Calculated properties

Formula  Symmetry  Case  Functional  Result
HgIn4As4Se (10-11) surface  R3m  half a layer of In termination above Se and, on the other side, half a layer of In termination above As and Hg  r2SCAN+rVV10  mean E_surf 0.78 J m-2; average of the principal surface stresses (mean of both faces, tension positive) 0.8 N/m
MgHf2O5 (001) surface  Cmcm  MgO termination above O and, on the other side, O termination above HfO  r²SCAN  mean E_surf 1.18 J m-2; surface LUMO depth below the bulk conduction band minimum 0.66 eV; average of the principal surface stresses (mean of both faces, tension positive) 0.0 N/m
ThB4 (110) surface  P4/mbm  B termination above 2 B and, on the other side, Th2B2 termination above B  r²SCAN  mean E_surf 2.40 J m-2; average of the principal surface stresses (mean of both faces, tension positive) 1.1 N/m
double perovskite Ba2CoMoO6 (100) surface  -  O termination above 2 Ba and, on the other side, CoMoO4 termination above O  r2SCAN+U  mean E_surf 1.14 J m-2; occupied surface-state energy relative to the VBM 0.69 eV; average of the principal surface stresses (mean of both faces, tension positive) 2.0 N/m